Calculated properties

crystal & space group & theory & formation energy [eV/atom] \\
\hline
KCoMn2O6 & P-1 & r2SCAN+U & -1.8 \\
Cu22OTe16 & Cm & r2SCAN meta-GGA & -0.1 \\
MgInGaTe2Se2 & P1 & r2SCAN+rVV10 & -0.7 \\
Pb3Sb4O9 & R3c & r2SCAN meta-GGA & -1.3 \\
VMn3 & Immm & r2SCAN meta-GGA & -0.1 \\
CaAg6 & I4/mmm & r2SCAN meta-GGA & -0.1 \\
Nb2MoO3 & P4/mmm & r2SCAN+U & -1.9 \\
SiSeS & I212121 & r2SCAN meta-GGA & -0.6 \\
PtSc6N4 & I4/mmm & r2SCAN meta-GGA & -1.8 \\
Hg3S2O7 & C2/c & rev-vdW-DF2 & -1.0 \\
LiRhPdSb & P4/nmm & r2SCAN meta-GGA & -0.6 \\
AcTaO4 & Pnma & r2SCAN meta-GGA & -3.5 \\
Si7P8 & P21/m & HSE06 hybrid DFT & -0.2 \\
ThNiSn & P63mc & r2SCAN meta-GGA & -0.7 \\
OsBeSi & I4mm & r2SCAN meta-GGA & -0.5 \\
Nb5CoAl2 & I4/mcm & DFT (PBEsol) & -0.2 \\